With DFT (r2SCAN), we obtain for ordered Sr0.75Ca0.25S [R-3m, no. 166] an electronic part of the relative permittivity at the r²SCAN level of 4.38.